Computed values

* Lu6In3PN2 (C2/m): PBEsol (remark: without LO-TO splitting) highest zone-center phonon frequency 421 cm-1